Compound  Space group  Functional  Imaginary part of the interband dielectric function at 0.5 eV  Imaginary part of the interband dielectric function at 0.75 eV  Imaginary part of the interband dielectric function at 1 eV  Imaginary part of the interband dielectric function at 1.25 eV  Imaginary part of the interband dielectric function at 1.5 eV  Imaginary part of the interband dielectric function at 2 eV
KIr4O8  I4/m  r2SCAN  1.3  5.5  6.5  7.5  10  3.9